Simulation summary

Calculations on a neutral N monovacancy (next to 1 Al, 2 Ga and 1 In) in indium gallium aluminum nitride (InGa3Al2N6) (P2) (24-atom simulation cell) with GGA-PBEsol (remark: doubtful: it relaxed to a cell whose proportions differ from the given one's by over 8%) yield a M_tot per cell of 0.777 μB and a maximum spin magnetic moment on a single atom of 0.108 μB.
With r²SCAN, we obtain for a neutral Hg-on-Zn antisite defect (site 3 of 3) in cadmium mercury zinc telluride (CdHg3Zn3Te7) (R3m) (supercell size: 42 atoms, reference: pure elements) a defect formation energy of 0.6 eV.
With GGA-PBEsol, we obtain for C replacing N (site 1 of 4) in ordered Ta0.375Nb0.625N (P-6m2) (12.5% C doping) a N(E) within ~0.4 eV of E_F of 0.241 states/eV per atom.
Calculations on I replacing Se (site 2 of 3) in Pb7S4Se3 (P1) (1/6 substitution) with PET-OMAD-S (machine-learned potential) yield a ΔE_sub of 0.8 eV.
With v2-sregTM, we obtain for the (100) surface of CaAu2GaAl (I-4m2) (8.3 Å film) a N(E) within ~0.2 eV of E_F of 0.564 states/eV per atom.
Calculations on Ga replacing Si in tungsten manganese silicide (WMn2Si) (P4/mmm) (1/8 substitution) with HSE yield a ΔE_sub of 1.5 eV.
With HSE06+D3(BJ), we obtain for a neutral O interstitial in In8Te3Se4S (Pm) (32-atom cell, from the pure elements) (remark: doubtful: it includes the strain energy of another functional's geometry) a defect formation energy of -1.7 eV.
Calculations on a neutral Pt-on-Ca antisite defect in calcium platinum oxide (Ca2PtO4) (Pbam) (supercell size: 28 atoms, reference: pure elements) with LDA (remark: doubtful: it includes the strain energy of another functional's geometry) yield a defect formation energy of 6.7 eV.
With r²SCAN+SOC, we obtain for the (010) surface of Ir2Rh3 (P21/m) (7.6 Å film) a work function of 5.3 eV.
Calculations on the (010) surface of CaHOAt (C2/m) (6.2 Å film) with r²SCAN yield an E_vac − E_VBM of 5.7 eV.
Calculations on the (100) surface plane of intermetallic Mg7In2Ga2 (C2/m) (3.4 Å thick film) with rMS-RPBEl (remark: doubtful: it includes the strain energy of another functional's geometry) yield a surface energy of 0.8 J/m^2.
Calculations on Fe replacing Cu in silver copper bismuth fluoride (AgCu2BiF8) (I422) (1/4 substitution) with r²SCAN yield a unit cell dimension a of 5.543 Å, a c-axis length of 10.56 Å, an average bond length at the dopant site (4 nearest neighbors) of 1.952 Å and a change in cell volume per atom of 0.678 %.
With GGA-PBEsol, we obtain for the (10-10) surface of La3FeGa3Ge2 (P-62m) (18.5 Å film) a work function of 3.0 eV.
Calculations on a neutral Al-on-C antisite defect (next to 6 W) in niobium tungsten aluminum carbide (NbWAlC) (P-3m1) (32-atom simulation cell) with MS1 yield a N(E) within ~0.4 eV of E_F of 0.383 states/eV per atom.
Calculations on Ca replacing Mg in intermetallic Mg2AuAg (Fm-3m) (1/16 substitution) with GGA-PBEsol yield a N(E) within ~0.4 eV of E_F of 0.291 states/eV per atom.
Calculations on cesium gold copper selenide (Cs2AuCuSe2) (C2/m) with r²SCAN yield a ΔH_f of -0.9 eV per atom.
With r²SCAN, we obtain for W replacing Lu in zircon-type lutetium vanadate (I4_1/amd) (25% W doping) (remark: doubtful: differences from other cells or methods may come from unequal k-meshes, smearings or other settings) a maximum spin magnetic moment on a single atom of 1.343 μB.
With LDA, we obtain for intermetallic NiAuAgIn2 (P3m1) a N(E) within ~0.4 eV of E_F of 0.508 states/eV per atom.
With LDA, we obtain for In replacing Pb (next to 2 S and 4 Te) in Pb6SSeTe4 (P1) (1/18 substitution) a calculated largest gap near E_F of 0.205 eV and a calculated energy of the lowest unoccupied state relative to the highest occupied state of 0.000 eV.
With GGA-PBEsol, we obtain for Al substituting for Mg in CaMg2Rh (Pnma) (1 in 16) a unit cell dimension a of 7.764 Å, a b-axis lattice constant of 7.786 Å, a c-axis length of 5.615 Å, an average bond length at the dopant site (12 nearest neighbors) of 3.058 Å and a change in cell volume per atom of -0.778 %.
Calculations on the (110) surface plane of intermetallic Y3Cu2Zn4 (C2/m) (7.9 Å thick film) with HSE03 yield a work function of 3.6 eV.
With BEEF-vdW, we obtain for intermetallic ZrNbMn2 (Fm-3m) a N(E) within ~0.4 eV of E_F of 0.884 states/eV per atom, a spin polarization ratio near the Fermi energy of -24.12 % and a maximum spin magnetic moment on a single atom of 0.374 μB.
Calculations on tin(IV) oxide (SnO2) (P6_3/mmc) with HSE yield a ΔH_f of -1.3 eV per atom. As measured, SnO2 (cassiterite, P42/mnm) has a formation enthalpy of -581 kJ/mol, or -2.01 eV/atom (298 K).
Calculations on the (10-10) surface plane of cesium thorium iodide (Cs2ThI6) (P-3m1) (14.5 Å thick film) with r²SCAN yield a surface energy of 0.1 J/m^2.